DFT results

Ba3Sn2O7 (Ruddlesden-Popper), stress σ = 0 / PBEsol (remark: not checked against measurements) / energy relative to 2 perovskite BaSnO3 + 1 rock-salt BaO -509.5 meV per formula unit
ZrO2 [P42/nmc], Ca on Zr's site, with the pure elements as reservoirs / r²SCAN with HSE06 band edges (remark: not checked against measurements) / formation energy (EF = Eg/2) 3.23 eV / thermodynamically stable charge state at EF = E_VBM + Eg/2 -2 e
H2S adsorbed on bare RuO2(110), coverage 0.85 per nm², reacted: split into SH (on Ru) and H (on O), 1 S-H bond opened / RPBE (remark: the same calculation in r2SCAN+rVV10 missed its lab check; the slab's magnetism is unchecked; other products may be lower) / reactive adsorption energy relative to the gas-phase molecule (negative = exothermic) -1.24 eV
a-Al2O3 (7.2 OH/nm²), reaction O-H* + Mo(PhEt)2 → O-Mo(PhEt)(PhEt·H)* (Mo(PhEt)2 = bis(ethylbenzene)molybdenum) at a full inhibitor layer of bis(dimethylamino)dimethylsilane (bound by SiMe2(NMe2)2 + H* → SiC4H12N* + C2H7N; 1.8 per nm²), simulation cell cross-section 1.11 nm² / HSE06-D3(BJ)//r²SCAN+rVV10 (remark: not checked against measurements; a spectator ligand has slipped on or left its metal; an unconfirmed saddle; one patch of a glass that a learned potential made; the slab has a lower form) / energy of the transition state with respect to the separated reactants 2.51 eV / transition-state destabilization by the inhibitor (positive if raised), inhibited minus uninhibited surface at their respective best sites 2.15 eV
sinoite (disilicon dinitride oxide), nickel-on-silicon substitution, ground-state structure at each charge state q / r2SCAN (remark: the supercell may bias an open shell's anisotropy; not checked against measurements) / biaxial strain coefficient of the formation energy ((001) plane, tensile strain positive) in charge state -2, Fermi energy at the valence-band maximum -229 meV/% / strain derivative of the defect formation energy under uniaxial tension along [100], charge state -2, Fermi level at the VBM -129 meV/%
elementary step Mo(NH)(CO)* → Mo(NH)* + CO* on the Mo/N termination of β-Mo2N(001) / RPBE//rev-vdW-DF2 (remark: an earlier saddle may be higher) / Ea from the adsorbed reactant 0.62 eV
bare Si(100) slab with p(2×2) dimer buckling, surface Si atom (bonded to 3 Si, and to F of the adsorbate; 0.3 Å below the adsorbate-free surface's top heavy atom; one of 2 alike) beside reacted F2 (split into 2 × F (on Si)), coverage 0.85 × 10¹⁴ cm⁻² / r²SCAN+rVV10 (remark: other products may be lower) / min. Si-Si bond distance 2.36 Å / largest bond length d(Si–Si) 2.42 Å / bond length between surface Si and adsorbate F 1.61 Å
bare Ru(0001), (2,4-dimethylpentadienyl)(ethylcyclopentadienyl)ruthenium adsorbed on a full inhibitor layer of trimethoxy(propyl)silane (bound by Si(nPr)(OMe)3 → SiC6H15O3* + ½ H2; 1.9 per nm²), less one molecule per cell,, 1.57 nm² cell / transition-state theory on r²SCAN+rVV10 (remark: not checked against measurements; with estimated vibrations) / Arrhenius activation energy of molecular desorption at 250 °C 1.38 eV / base-10 logarithm of the Arrhenius A factor for non-dissociative desorption in s⁻¹ at 250 °C 18.0 / log10 k_des (k_des in s⁻¹) for desorption of the intact molecule at 150 °C 1.5 / log10 k_des (k_des in s⁻¹) for desorption of the intact molecule at 250 °C 4.7 / log10 k_des (k_des in s⁻¹) for desorption of the intact molecule at 350 °C 6.8
amorphous phase of In-Ga-Zn-O with 4:2:3 cation stoichiometry, O atom (bonded to 1 In, 1 Ga and 2 Zn; 3.84 Å from the defect) at interstitial H (charge -1; as a hydroxyl; nearest metals Zn at 2.4 Å, Ga at 2.5 Å, Zn at 3.0 Å, In at 3.2 Å and Ga at 3.3 Å) / r2SCAN (remark: not checked against measurements; a learned potential made the glass; it may ionize in a larger cell; metals trap two of the electrons, and in HSE06 such forms are almost never as stable as charge +1; includes a lasting rearrangement of the glass; without the cell's charged background, about 0.2 eV higher per unit of positive charge; with the core hole its sign may differ) / initial-state O 1s binding energy relative to the average for oxygen in the defect-free film 0.27 eV / ΔEB(O 1s, initial state) with respect to the same site in the defect-free cell 0.03 eV
amorphous SiO2 with 4.1 OH per nm², bis(ethylcyclopentadienyl)ruthenium adsorbed on a full inhibitor layer of trimethoxy(propyl)silane (bound by Si(nPr)(OMe)3 + H* → SiC5H13O2* + CH4O; 2.8 per nm²), 1.45 nm² cell / transition-state theory on rev-vdW-DF2//r²SCAN+rVV10 (remark: not checked against measurements; one patch of a glass that a learned potential made; the slab has a lower form; with estimated vibrations) / log10 k_des (k_des in s⁻¹) for desorption of the intact molecule at 150 °C 12.6
interstitially incorporated N2 molecule in amorphous-phase InGaZnO4, at the edge of a void, where it stays intact as N2 at net charge 0, neither N attached to a metal, electron chemical potential at the CBM, N2 gas reservoir / HSE06 (relaxed in HSE06) (remark: a learned potential made the glass; not checked against measurements; without dispersion; one site in one model) / defect formation energy, q = 0 0.92 eV
S substituting for Si at the metastable form of the coincidence interface of Si-terminated NiSi2(111) with O-terminated α-quartz SiO2(0001), one impurity atom per 0.88 nm², near-coincidence match of 7:4 surface cells, in-plane rotation 19.1°, misfit accommodated by straining SiO2 2.4% and 2.4% / PBEsol (remark: the same calculation in r2SCAN missed its lab check; an idealized interface, with no sites tried inside the SiO2; the partner has distorted; the clean interface may be only metastable; the two sides sheared, so it depends on the coverage; the fracture surfaces are metastable; the conductor would break within itself first; the bare oxygen-rich face may have a lower form) / ΔW_sep per solute atom (Rice-Wang), solute on the NiSi2 fracture surface, negative for embrittlement -1.60 eV
In-Zn-O in the amorphous phase (In:Zn at. ratio 5:1), O atom (neighbours In at 2.08 Å (which has 5 O), In at 2.11 Å (5 O), In at 2.27 Å (6 O), In at 2.27 Å (5 O)), pristine structure from quench run 2 / r²SCAN ΔSCF (remark: not checked against measurements; a learned potential made the glass) / O 1s core-level shift (CLS) from the mean O binding energy in the pristine film 0.47 eV
unsupported (101) nanosheet comprising 5 cationic layers of t-HfO2 (P42/nmc), reference cell for hkl: 3.6 × 3.6 × 5.2 Å, O → NH substitutions per face: 4 per 45 Å² / one-shot HSE06 on r²SCAN+rVV10 orbitals and geometries (remark: not checked against measurements) / E(parent bulk) − E(monoclinic P21/c bulk) 155.5 meV per cation
Co(CH3C(O)CHC(CH2)O)(acac)(ads) → Co(acac)(ads) + CH3C(O)CHC(CH2)O(ads) on Co(0001), acac: acetylacetonate / r²SCAN+rVV10//rev-vdW-DF2 (remark: this method puts whole depositions too far uphill; its magnetic state may differ from rev-vdW-DF2's) / reaction energy relative to isolated adsorbed species, without coadsorbate interactions 0.27 eV
Mo (molybdenum) [Im-3m, No. 229], free-standing (111) slab, 0.91 nm thick,, 10 monolayers, 300 K, transport along [1-21] / RPBE on rescaled r²SCAN geometries (remark: not checked against measurements) / ballistic Landauer conductance per unit width at μ − EF = -0.2 eV 8.00 G₀/nm / ballistic Landauer conductance per unit width at μ − EF = -0.1 eV 7.49 G₀/nm / ballistic Landauer conductance per unit width at μ − EF = +0.1 eV 7.21 G₀/nm / ballistic Landauer conductance per unit width at μ − EF = +0.2 eV 6.60 G₀/nm
the gas-phase reaction BH → B + H / a collision-limit estimate on ωB97M(2)//PBE0-D3(BJ) (remark: not checked against measurements) / log10 of an upper bound on the high-pressure rate constant in s⁻¹ at 200 °C -22.2 / log10 of an upper bound on the high-pressure rate constant in s⁻¹ at 300 °C -15.6 / log10 of an upper bound on the high-pressure rate constant in s⁻¹ at 400 °C -10.9
wurtzite GaN with B on 20.8% of the cation sites, stress-free, one quasi-random Ga38B10N48 cell / HSE06 (remark: the same calculation in r2SCAN+rVV10 missed its lab check) / ordinary component of the high-frequency dielectric tensor, E ⊥ c 5.08 / high-frequency dielectric constant parallel to the c axis 5.28
CaF2-type nickel disilicide, manganese-on-nickel substitution / PBEsol (remark: not checked against measurements) / ΔEf at a hydrostatic volume change ΔV/V0 = -1.5% -73 meV / ΔEf at a hydrostatic volume change ΔV/V0 = +1.5% 71 meV / formation energy shift under -2% in-plane biaxial strain on (001) -13 meV / formation energy shift under +2% in-plane biaxial strain on (001) 90 meV / formation energy relative to the unstrained crystal at -1% strain under [100] uniaxial stress -3 meV / formation energy relative to the unstrained crystal at +1% strain under [100] uniaxial stress 13 meV
tetragonal (P42/nmc) Hf0.5Zr0.5O2 with Al on 6.25% of the cation sites and compensating vacancies on 1.56% of the O sites, clamped to the polar phase's (001) plane at -1% biaxial strain, in its own lowest orientation, one quasi-random Hf15Zr15Al2O63 cell / r²SCAN+rVV10 / O effective coordination number 3.1 / average bond distance of O to its bonded neighbors 2.101 Å
clean (111) facet of Pt, reaction Hf(OtBu)4 → Hf(OtBu)3* + OtBu* (Hf(OtBu)4 = tetrakis(tert-butoxo)hafnium), simulation cell cross-section 1.67 nm² / r²SCAN+rVV10 (remark: its electronic state is in doubt; the saddle may be that of another motion) / dTS(Hf–O) of the bond cleaved in the reaction 3.69 Å / minimum possible magnitude of the transition state's imaginary frequency 126 cm⁻¹
amorphous phase of In-Ga-Zn-O with 2:1:2 cation stoichiometry, In atom (neighbours O at 2.11, 2.13, 2.13, 2.28, 2.32 and 2.38 Å; nearest metal Ga at 3.06 Å; 5.18 Å from the defect) at an O vacancy (charge +1; the missing O was bonded to 1 In, 1 Ga and 1 Zn; nearest metals Ga at 1.8 Å, Zn at 1.9 Å, In at 2.4 Å, Zn at 3.3 Å and Zn at 3.4 Å) / r2SCAN (remark: a learned potential made the glass; this form is never the stable one in HSE06) / integrated s spin density within the atom's PAW sphere 0.001 electrons / p contribution to the atom's net spin in its projector augmented-wave (PAW) sphere 0.001 electrons / d-orbital spin population in the atom's PAW sphere 0.000 electrons
single Ti dopant replacing a host atom 2.2 Å under the Ta(110) surface / RPBE on rescaled rev-vdW-DF2 geometries (remark: the same calculation in rev-vdW-DF2 missed its lab check on pure metals) / substitutional formation energy E_form (Ti supplied by solid titanium, Ta removed to solid tantalum) 0.13 eV / E_seg (vs. equivalent site 4.6 Å deep, negative when this site is preferred) -0.03 eV
CsCl-type RuAl Σ3 (112)[1-10] symmetric tilt boundary with interstitial B, boundary loaded with 4.59 solute atoms per nm² / PBEsol + Landauer transport (remark: the same calculation in r2SCAN missed its lab check on pure metals' clean boundaries; may not be converged) / added area-specific resistance vs. the undoped boundary 0.854 fΩ m² / resistance-area product 1.48 fΩ m² / average reflection probability R 66.9 % / Landauer G/A 0.4531 ×10¹⁵ S/m²
gas-phase reaction LiCp → Li + Cp / CCSD(T)//PBE0-D3(BJ) (remark: not checked against measurements) / bond dissociation enthalpy at 298 K 360.4 kJ/mol
anatase TiO2 with 1 Pb for Ti and 2 Ta for Ti in 8 formula units, lowest arrangement found, stress-free / LDA (remark: the same calculation in r2SCAN+rVV10 missed its lab check; these methods wrongly put other TiO2 phases below rutile) / relative phase energy E − E(rutile) -119.8 meV per formula unit
Zr(NMe2)4 adsorbed on bare Ge(100), with buckled dimers (p(2×2)), non-dissociative adsorption, θ = 0.78 nm⁻² / rev-vdW-DF2//r²SCAN+rVV10 (remark: the same calculation in r2SCAN+rVV10 missed its lab check) / electronic adsorption energy ΔE_ads, exothermic negative -2.36 eV
gas-phase negative ion formation via e⁻ + CF3NF2 → NF2CF2 + F⁻, parent molecule: pentafluoromethylamine / ωB97M-V//ωB97X-D3(BJ) (remark: not checked against measurements) / thermodynamic threshold energy at 0 K 2.09 eV
CH2CCH* → CHCCH* + H* on Rh(211) / harmonic transition-state theory on rev-vdW-DF2 (remark: this method missed its lab check on barriers) / 200 °C forward rate constant, log10(k/s⁻¹) 8.4 / 300 °C forward rate constant, log10(k/s⁻¹) 9.2 / 400 °C forward rate constant, log10(k/s⁻¹) 9.9 / log10(k_rev/s⁻¹) at 300 °C, per site at unit coverages 6.8
pair of substitutional Cl atoms on adjacent top and bottom S sites in freestanding monolayer 2H-MoS2 / r²SCAN+rVV10 (remark: such values missed their lab check) / (−/0) CTL above the VBM 2.06 eV / (−/0) CTL below the CBM -0.29 eV / CTL (0/-1) w.r.t. vacuum -4.10 eV
bare cubic TaN(100), distorted, reaction MoO2Cl2 → MoOCl2* + O*, simulation cell cross-section 1.54 nm² / r²SCAN+rVV10 (remark: this method missed its lab check on barriers; a higher saddle may lie on the way; its electronic state is in doubt; other bonds change too; the ideal slab's distortion is peculiar to this cell; the saddle may be that of another motion) / Ea from the adsorbed state 1.31 eV / energy of the transition state with respect to the separated reactants -5.44 eV
SiCl3CH3* → SiCl2CH3* + Cl* step on the Ni-terminated δ-Ni2Si(100) slab (axes b < a < c) / optB88-vdW//rev-vdW-DF2 (remark: the same calculation in rev-vdW-DF2 missed its lab check) / Ea from the adsorbed reactant 0.58 eV / TS energy vs. gas-phase reactant -0.51 eV